With r²SCAN, we obtain for Zr₅Ru₄In [P4/mmm, #123] a wavelength (dip in reflectance) of 460 nm and a reflectance (dip in reflectance) of 49 %.

With r²SCAN, we obtain for NbNiCu [P-6m2, #187] a wavelength (dip in reflectance) of 640 nm and a reflectance (dip in reflectance) of 54 %.